First-principles data

formula, space group, method, hole mass (at 5° from c) [m_e], hole mass (at 5° from the normal to the bc plane) [m_e], hole mass (at 13° from the normal to the ac plane) [m_e]
C18H15FN2O2, P-1, r²SCAN+rVV10, 2.7, 8.1, 36